According to PBEsol, a sheet of SnZrS4 (-0.5% biaxial strain in its plane) has an electron affinity χ of 6.29 eV.

At the rSCAN level, a sheet of GeSb2Te4 (-1% biaxial strain in its plane) (remark: doubtful) shows an electron affinity χ of 4.03 eV.

At the r²SCAN level, a sheet of InSbSeTe2 shows an electron affinity χ of 4.94 eV.

According to HSE06@PBE, a sheet of MoWSe4 (+3% biaxial strain in its plane) has an electron affinity χ of 3.62 eV.

According to PBE, a sheet of SnGeSe2 (+3.2% uniaxial strain in its plane, at right angles to a shortest lattice vector) (remark: doubtful) has an electron affinity χ of 3.38 eV.

According to HSE06@PBE, a sheet of ZrNCl (-2.4% biaxial strain in its plane) has an electron affinity χ of 3.55 eV.

At the SCAN level, a sheet of Sn2HfS5Se (+0.75% biaxial strain in its plane) (remark: doubtful) shows an electron affinity χ of 5.67 eV.

At the HSE06@PBE level, a sheet of AsI3 (+2% biaxial strain in its plane) shows an electron affinity χ of 3.71 eV.